Computed values

amorphous SiO2 with 4.1 OH per nm², C atom (in a molecule with no bond to the surface; bonded to 3 H and C; 0.7 Å below the adsorbate-free surface's top heavy atom; one of 2 alike) of intact adsorbed (3-aminopropyl)triethoxysilane, coverage 0.69 per nm² by PBEsol ΔSCF on r2SCAN+rVV10 geometries (remark: its lab check passed, but had no case like this; one small patch, and a learned potential made the glass; the surface is metastable, as it has a lower form) → binding energy Eb of the carbon 1s level with respect to the vacuum level of the surface without adsorbates (calibrated to one measured line) 290.13 eV
gas-phase dissociative ionization e⁻ + Mo(iPrCp)2H2 → Mo(iPrCp)2H⁺ (rearranged) + H + 2 e⁻ by PBE0-D3(BJ)//ωB97X-D3(BJ) (remark: not checked against measurements; a ground state's spin is unsure) → thermochemical reaction threshold ΔE(0 K) 8.47 eV
In(NMe2)3 adsorbed on amorphous InGaZnO4 with 6.9 OH per nm², adsorbed as the whole molecule, 0.86 per square nanometre by r2SCAN+rVV10 (remark: one small patch, and a learned potential made the glass; the surface is metastable, as it has a lower form) → total Bader charge summed over the adsorbate atoms, net of nuclear charge 0.21 e, adsorption-induced vacuum level shift -0.97 eV
gas-phase reaction Rh(Me-amd)(CO) + H2O → RhH(Me-amd)(OH)(CO), Me-amd: N,N'-dimethylacetamidinate by PBE0-D3(BJ)//ωB97X-D3(BJ) (remark: the same calculation in ωB97M-V missed its lab check on activation energies) → enthalpy barrier at 298 K with respect to the free reactants on the singlet potential energy surface 13.2 kJ/mol
S solute at the Σ7(321)[-111] STGB of fcc Rh, solute coverage of one atom per 0.81 nm² by r2SCAN (remark: not checked against measurements; a lower, rearranged form isn't counted; the host has moments that may be an artifact) → E(solute at its most stable site on either fracture surface) − E(solute on a substitutional site in bulk Rh) -3.52 eV
amorphous multicomponent oxide with In, Ga and Zn cations in a mole ratio of 2:1:1, O atom (bonded to 1 In and 2 Zn at 1.88 to 2.09 Å), undefected host, quenched structure no. 3 by r2SCAN with semicore states (remark: such values missed their lab check; a learned potential made the glass) → ¹⁷O quadrupole coupling constant (C_Q) 4.10 MHz
isolated neutral Li–W diatomic system, lowest electronic state found, relative to the separated-atom limit by scalar-relativistic MP2 (remark: not checked against measurements; lacks spin-orbit coupling, which matters here; less sure, as one determinant describes the pair poorly) → interaction energy ΔE_int at 1.6 Å 3.099 eV, interaction energy ΔE_int at 2.2 Å -0.684 eV
c-silicon, Al at a substitutional site paired with Au at a substitutional site (AlSi–AuSi), charge -1, spin 1/2, about Cs symmetry, nucleus: Al with 3 Si at 2.43 to 2.44 Å and 1 Au at 2.53 Å, part of the defect, 3.77 Å from the atom with the most spin by r2SCAN on HSE06 geometries (remark: the isotropic part lacks core polarization) → ²⁷Al isotropic hyperfine coupling constant -10.2 MHz, b(²⁷Al) = (A∥ − A_iso)/2 -0.78 MHz
monoclinic hafnium oxide, F in an interstitial position paired with H in an interstitial position (F_i–H_i), N↑ − N↓ equivalent to 0 μB at q = 0 and 1 μB at q = -1 by HSE06 (remark: one charge is never the lowest (negative U); from an extrapolated curve; such values missed their lab check) → relaxation energy in charge state -1, from the equilibrium geometry of charge state 0 0.87 eV, Huang–Rhys factor for lattice relaxation after the charge-state change 0 → -1, evaluated in charge state -1 25
gaseous PbOF, name: fluorooxolead by r2SCAN-D4//ωB97X-D3(BJ) (remark: not checked against measurements; a ground state's spin is unsure) → adiabatic ionization potential 9.92 eV
Mo (Im-3m), free-standing 0.63 nm thick (100) film, 4 atomic layers, 300 K, current along [001] by r2SCAN (remark: not checked against measurements; magnetic here, unlike the bulk, perhaps spuriously; functionals differ widely on its moments) → ballistic conductance divided by width (Gb/W) 9.82 G₀/nm, G_ballistic/A 1.21 ×10¹⁵ S/m², ballistic conductance per area normalized to the bulk value 0.980, conductivity relative to bulk at the same constant relaxation time 0.544, majority-spin fraction of the ballistic conductance 40 %
amorphous multicomponent oxide with In, Ga and Zn cations in a mole ratio of 2:2:1, O atom (bonded to 1 In, 1 Ga and 2 Zn; 3.71 Å from the defect) at interstitial H (charge +1; as a hydroxyl; nearest metals Zn at 2.4 Å, Zn at 2.6 Å, In at 2.7 Å, In at 2.7 Å and In at 2.8 Å) by LAK on r2SCAN geometries (remark: such values missed their lab check; a learned potential made the glass) → ¹⁷O quadrupole coupling constant (C_Q) -2.96 MHz
MoOI4 on the Si-terminated (110) surface of Mo5Si3 by detailed balance with unit sticking on rev-vdW-DF2 (remark: this method missed its lab check on binding energies; some starts fell apart, so it may be short-lived) → log₁₀ of the desorption rate coefficient in s⁻¹ at 200 °C -28.8, log₁₀ of the desorption rate coefficient in s⁻¹ at 300 °C -20.5, log₁₀ of the desorption rate coefficient in s⁻¹ at 400 °C -14.7
polar orthorhombic (Pca21) HfO2 with Al on 6.25% of the cation sites and compensating vacancies on 1.56% of the O sites, epitaxial constraint: polar phase (111), biaxial strain +3%, orientation of lowest energy for this phase, 1 SQS, Hf30Al2O63 by r2SCAN+rVV10 (remark: the best-oriented polar phase is strongly distorted) → mean Al charge state from Bader partitioning, positive for electron loss 2.59 e, mean Hf charge state from Bader partitioning, positive for electron loss 2.73 e, mean O charge state from Bader partitioning, positive for electron loss -1.38 e
the gas-phase dissociation BH(OMe)⁺ → BH⁺ + OCH3 by ωB97M-V//ωB97X-D3(BJ) (remark: not checked against measurements) → ΔE_diss(0 K) 8.52 eV
Si3Ge (P-4m2) with In on 6.25% of the Ge sites (7.5×10²⁰ cm⁻³), ordered alloy, periodic array of neutral dopants, at the undoped r2SCAN lattice, no spin-orbit coupling by r2SCAN (remark: not checked against measurements) → band velocity renormalization v/v_undoped at the Fermi surface (corrected for Brillouin-zone folding) 0.97, unfolded spectral weight at the Fermi wave vector kF 80 %, In band character at EF 8.1 %, wavefunction weight of the undoped band on the replaced atom at kF 2.1 %
CH adsorbate on the Al3Sc(111) slab with mixed Al–Sc termination and a pre-existing N adlayer of 13.8 atoms/nm², lateral cell area: 1.16 nm² by rev-vdW-DF2 (remark: the surface itself rearranges; the layer rearranges into a higher form than its reference, and a lower one may exist; an adsorbed state may be short-lived; the layer has a lower arrangement that the search missed; the layer is metastable) → shortest C–Al bond length between adsorbate and surface 1.92 angstrom, shortest C–Sc bond length between adsorbate and surface 2.25 angstrom, internal C-H bond length of the adsorbate 1.10 angstrom
gas-phase reaction Hacac → CH3C(OH)CHCO + CH3, Hacac: acetylacetone (enol) by CCSD(T)//PBE0-D3(BJ) → 298 K enthalpy of reaction 369.1 kJ/mol
NiAl(110) (clean surface), F atom (bonded to Al of the surface) of reacted CF3 (split into CF2 (on Ni) and F (on Al)), at a coverage of 1.08/nm² by PBEsol ΔSCF on r2SCAN+rVV10 geometries (remark: its lab check passed, but had no case like this; other products may be lower) → Fermi-referenced F 1s XPS binding energy calibrated to a single measured peak 683.52 eV
amorphous SiCN:H with a hydrogen content of 21 at.% (simulation cell Si46N32C26H28), one HF molecule, at rest in the lowest-energy site of one cell, centered 2.22 Å from the nearest atom of the pristine glass, shortest contact H–N 1.60 Å by r2SCAN+rVV10 (remark: the glass is a bond-switching model; for the intact gas, which may also react with the glass) → highest harmonic eigenfrequency of the guest with the glass immobilised 2600 cm^-1, 2nd largest harmonic wavenumber of the guest species with the host immobilized 1070 cm^-1, guest harm. vib. freq. (3rd highest, glass fixed) 980 cm^-1, harmonic vibrational frequency of the guest's 4th highest mode with the glass atoms frozen 220 cm^-1, harmonic vibrational frequency of the guest's 5th highest mode with the glass atoms frozen 110 cm^-1, harmonic vibrational frequency of the guest's 6th highest mode with the glass atoms frozen 100 cm^-1
orthorhombic antipolar Hf0.5Zr0.5O2 (space group No. 61, Pbca) containing barium on 3.12% of its cation sites and charge-balancing oxygen vacancies on 1.56% of its O sites, σ = 0, single SQS configuration, Zr16Hf15BaO63 by LDA (remark: not checked against measurements) → relative energy with respect to the ferroelectric Pca2_1 phase -15.4 meV per formula unit
reaction of SiH(OH)(NH2)(SiH3) with H2O in water to give Si(OH)2(NH2)(SiH3) and H2, 1 M undissociated species in pure water, implicit solvent only by PBE0-D3(BJ)/SMD//B3LYP-D4 (remark: checked against only a few measurements) → reaction Gibbs energy ΔrG at 25 °C -78.9 kJ/mol
biaxially strained (−1.5%) clean Si(001)-(2×1), reaction C (adatom) + Si (top layer) → C (top layer) + Si (adatom) (an adatom's exchange into the top layer), lateral cell area of 2.29 nm² by r2SCAN+rVV10 (remark: not checked against measurements) → activation energy 1.08 eV, reverse barrier height Eb,rev 1.54 eV
beta-Si3N4 (P63/m), Fe on Si's site, charge -2, spin 2, about Cs symmetry, nucleus: Si with 4 N at 1.66 to 1.76 Å, 3.14 Å from the atom with the most spin, mean of 2 alike by DD-PBE0 on HSE06 geometries → spin-up minus spin-down electron count in the atom's Voronoi cell 0.011 electrons